SiH3(NiPr2) adsorbed on bare Si(100), with buckled dimers (p(2×2)), coverage 0.85 per nm², intact; RPBE-D3//r2SCAN+rVV10 (remark: the same calculation in r2SCAN+rVV10 missed its lab check; at best metastable, as a reacted form is lower in r2SCAN+rVV10); energy of adsorption, negative when adsorption is favorable -0.93 eV
[AlMe2Cl]2 adsorbed on bare Cu(111), coverage 0.67 per nm², intact; vdW-DF2 (remark: the same calculation in r2SCAN+rVV10 missed its lab check; at best metastable, as a reacted form is lower in r2SCAN+rVV10); energy of adsorption, negative when adsorption is favorable -0.49 eV
adsorbed HfI₄ on amorphous Al₂O₃ at an OH coverage of 7.2 groups per nm², coverage 0.90 per nm², intact; RPBE-D3//r2SCAN+rVV10 (remark: not checked against measurements; one small patch, and a learned potential made the glass; the surface is metastable, as it has a lower form; a bond of the surface opens); energy of adsorption, negative when adsorption is favorable -1.70 eV
CH₃CHO(ads) on W(110); optB88-vdW//rev-vdW-DF2 (remark: the same calculation in rev-vdW-DF2 missed its lab check); Ead (negative = bound) -2.15 eV; energy of formation from CH₄(g), H₂O(g) and H₂(g) 0.34 eV
EtI adsorbed on amorphous SiO2 with 2.1 OSiMe3 and 2.1 OH per nm², coverage 0.69 per nm², intact; ωB97M-V//r2SCAN+rVV10 (remark: not checked against measurements; distant slab atoms move, so it may depend on the cell's size; one small patch, and a learned potential made the glass; the surface is metastable, as it has a lower form); energy of adsorption, negative when adsorption is favorable -0.53 eV
BCl₃(ads) on Mo(110); rev-vdW-DF2 (remark: this method missed its lab check); Ead (negative = bound) -2.15 eV; energy of formation from HCl(g), BH₃(g) and H₂(g) -4.57 eV
NH₃ adsorbate on a fluorinated wurtzite-type ZnO(101̄0) slab, 11.9 F atoms/nm², coverage 0.75 per nm², intact; rev-vdW-DF2//r2SCAN+rVV10 (remark: not checked against measurements; the surface is metastable, as it has a lower form; a bond of the surface opens); energy of adsorption, negative when adsorption is favorable -1.30 eV
SiCl₃OC(CH₃)(CHC(CH₃)(O))/NiSi₂(111) (Si-terminated); rev-vdW-DF2 (remark: this method missed its lab check; a lower, chelated state may have been missed); Ead (negative = bound) -1.64 eV; formation energy relative to CH₄(g), H₂O(g), SiH₄(g), HCl(g) and H₂(g) 0.87 eV
SiMe3(OMe) adsorbed on hydroxylated monoclinic HfO2(-111), with 2.3 terminal OH and 2.3 bridging OH per nm², coverage 0.76 per nm², intact; HSE06-D3//r2SCAN+rVV10 (remark: not checked against measurements; at best metastable, as a reacted form is lower in r2SCAN+rVV10); energy of adsorption, negative when adsorption is favorable -1.41 eV
Ni(iPr-amd)2 adsorbed on Al/Ni-terminated NiAl(110) precovered with 0.6 iPr-amd per nm², 1.64 nm² cell, iPr-amd: N,N'-diisopropylacetamidinate; r2SCAN+rVV10//rev-vdW-DF2 (remark: the same calculation in rev-vdW-DF2 missed its lab check on clean surfaces); Ead (negative = bound) -1.15 eV
H₂S adsorbed on the hydroxylated anatase TiO₂ (001) surface (4.7 terminal OH nm⁻²), coverage 0.78 per nm², intact; ωB97M-V//r2SCAN+rVV10 (remark: not checked against measurements; the real surface's reconstruction is left out); energy of adsorption, negative when adsorption is favorable -0.38 eV
MeOH adsorbed on β-Si3N4(0001) with 6.0 OH and 6.0 NH per nm², coverage 0.67 per nm², intact; rev-vdW-DF2//r2SCAN+rVV10 (remark: not checked against measurements; the surface is metastable, as it has a lower form); energy of adsorption, negative when adsorption is favorable -0.67 eV
atomic Cl adsorbed on a free monolayer of MoS2, with one top S in 16 missing, coverage 0.72 per nm²; ωB97M-V//r2SCAN+rVV10 (remark: not checked against measurements); energy of adsorption, negative when adsorption is favorable -3.69 eV; adsorption energy referenced to half a gas-phase Cl₂ molecule -2.44 eV